According to DFT-PBEsol, trigonal Mg3Zn3Se5Te (P3m1) has a directionally averaged hole effective mass (harmonic mean) of 0.297 m0, an isotropic shear modulus μ (Hill approximation) of 19.14 GPa, a modulus of elasticity (Hill average) of 51.22 GPa, an elastic constant C11 of 84.62 GPa and an elastic constant C12 of 38.90 GPa. According to DFT-PBEsol, rhombohedral ordered Ga0.5Al0.5P (R3m) has a directionally averaged hole effective mass (harmonic mean) of 0.266 m0. At the DFT-PBEsol level, chalcopyrite CuAlSe2 (I-42d) shows a directionally averaged hole effective mass (harmonic mean) of 0.320 m0. According to rev-vdW-DF2, orthorhombic hydrogen chloride (HCl) (Pnma) (6 GPa) has a directionally averaged hole effective mass (harmonic mean) of 0.979 m0. At the DFT (LDA) level, hexagonal chloroform (CHCl3) (P63) (8 GPa) (remark: doubtful) shows a directionally averaged hole effective mass (harmonic mean) of 2.404 m0. At the DFT-PBEsol level, rhombohedral magnesium metagermanate (MgGeO3) (R3) (under biaxial strain of -3.6% in the (0001) plane, other dimensions fixed) (remark: doubtful) shows a directionally averaged hole effective mass (harmonic mean) of 2.089 m0. According to DFT (r2SCAN), monoclinic Al3Ga3S6TeSe2 (Cm) ((001) plane strained biaxially by +1%) has a directionally averaged hole effective mass (harmonic mean) of 0.792 m0, a strain-induced change in total energy of 1.097 meV per atom and an avg. in-plane stress (+ = tension) of 0.803 GPa. At the DFT (r2SCAN) level, orthorhombic ordered PbSe0.4S0.4Te0.2 (Immm) shows a directionally averaged hole effective mass (harmonic mean) of 0.129 m0.